NaMg$_{4}$SbBi$_{2}$ (P4/mmm) by HLE17 -> CBM effective mass 0.10 m₀
intermetallic TiRuAl$_{2}$ (Fm$\bar{3}$m) by HISS -> calculated band gap 0.00 eV
SiSO (I2$_{1}$2$_{1}$2$_{1}$) by BLYP -> calculated band gap 3.53 eV
Hg$_{2}$BeSSe$_{2}$ (P3m1) by hybrid DFT (HSE06) -> average volume per atom 24.0 Å^3/atom
tin germanide SnGe$_{9}$ (I$\bar{4}$m2) by DFT (r2SCAN) -> formation energy 0.03 eV atom⁻¹
Na2Be2PAs (P-6m2) by RPA@r2SCAN -> formation energy -0.58 eV atom⁻¹
Zr3Pt2LiZn3 (P-62m) by HISS -> calculated band gap 0.00 eV
LaTaSe4 (Cmc21) by DFT (r2SCAN) (remark: doubtful) -> CBM effective mass 0.41 m₀
In2Ga5N4As3 (Cm) by PET-OMAD-S (machine-learned potential) -> formation energy -0.16 eV atom⁻¹
BaSrCu$_{2}$S$_{2}$F$_{2}$ (P4mm) by DFT (r2SCAN) -> average volume per atom 17.9 Å^3/atom
intermetallic Ta$_{2}$PtTi$_{3}$ (R$\bar{3}$m) by PET-OMat-S (machine-learned potential) -> bulk elastic modulus 153 GPa
intermetallic TiRhAu (C2/c) by hybrid DFT (HSE06) (remark: without LO-TO splitting) -> highest-frequency Γ mode without LO–TO splitting 247 cm^-1
TiSiC2 (R3m), +1% biaxial strain in the (0001) plane by DFT (PBEsol) -> lowest q = 0 optical phonon frequency ν$_{opt}$ (minus sign if imaginary) 76.75 cm^-1
intermetallic HfTaNbIr (F$\bar{4}$3m) by hybrid DFT (HSE06) -> lowest q = 0 optical phonon frequency ν$_{opt}$ (minus sign if imaginary) 139.8 cm^-1
Al3B4N7 (R3m) by PET-OMat-S (machine-learned potential) -> average volume per atom 8.0 Å^3/atom
Zr$_{4}$S$_{2}$Se$_{5}$Te (P3m1), constrained to the Sn$_{4}$S$_{2}$Se$_{5}$Te lattice by DFT (r2SCAN) -> density of states N(E) averaged over approximately E$_{F}$ ± 0.4 eV 0.197 states/eV per atom
Hf2TiS5Se (Cm), +4.5% uniaxial strain along [100] by HSE06+D3(BJ) -> lowest q = 0 optical phonon frequency ν$_{opt}$ (minus sign if imaginary) 52.22 cm^-1
silver bismuth selenide AgBiSe (Pnma) by hybrid DFT (HSE06) (remark: doubtful: the gap is so narrow that the bands may be inverted) -> direction-averaged hole mass m$_{h}$ (harmonic mean) 0.084 m₀
intermetallic MgScPt (Cmcm), ε$_{biax}$ = -3% in the (001) plane by DFT (r2SCAN) -> d$_{max}$ from Pt to its first coordination shell 2.992 Å, lattice strain Δd/d$_{0}$ of the (001) planes 3.437 %
intermetallic La$_{4}$Pt (P2/m) by PET-OMat-S (machine-learned potential) -> Hill-averaged shear modulus G$_{H}$ 11.18 GPa, Young's modulus E in the Hill approximation 29.63 GPa, ν$_{VRH}$ 0.325, speed of sound (longitudinal, polycrystalline) 2.486 km/s, speed of sound (shear waves, polycrystal) 1.265 km/s, Θ$_{D}$ (elastic) 128.2 K
Zn$_{2}$Ge$_{2}$P$_{3}$Sb (C2) by PET-OMAD-S (machine-learned potential) (remark: without LO-TO splitting) -> highest-frequency Γ mode without LO–TO splitting 365 cm^-1
Ti3CN2 (I4/mmm) by PET-OMAD-S (machine-learned potential) -> Hill-averaged shear modulus G$_{H}$ 177.6 GPa, Young's modulus E in the Hill approximation 436.2 GPa, C11 497.3 GPa, C12 193.1 GPa, C13 118.9 GPa, C33 552.4 GPa
lanthanum tin oxide La$_{3}$SnO (Pm$\bar{3}$m) by AM05 -> lowest q = 0 optical phonon frequency ν$_{opt}$ (minus sign if imaginary) 97.94 cm^-1
Cd3Zn2S4Se (R3m) by MACE-MPA-0 (machine-learned potential) -> average volume per atom 24.5 Å^3/atom